SrCu2Se2 [Pnma]
functional: r2SCAN meta-GGA
bulk modulus: 67 GPa

NdCuAl [P-62m]
functional: r2SCAN meta-GGA
bulk modulus: 76 GPa

NaVO2F2 [P21]
functional: r2SCAN meta-GGA
bulk modulus: 50 GPa

Pd2Pt2Sn [C2/m]
functional: r2SCAN meta-GGA
bulk modulus: 200 GPa

Zr3Mn2Al [P4/mmm]
functional: r2SCAN meta-GGA
bulk modulus: 92 GPa

Ca3GaP3 [Pnma]
functional: r2SCAN meta-GGA
bulk modulus: 54 GPa

La2Al3Ge [Pmm2]
functional: r2SCAN meta-GGA
bulk modulus: 70 GPa

TaPt2Cu [I4/mmm]
functional: r2SCAN meta-GGA
bulk modulus: 260 GPa